an NbOI2-type monolayer of NbOClI (Cl above, I below), in a form with no polar shift, on the polar form's lattice
functional: r²SCAN+rVV10
remark: not checked against measurements
relative energy vs. the polar state: 24.13 meV per 8-atom cell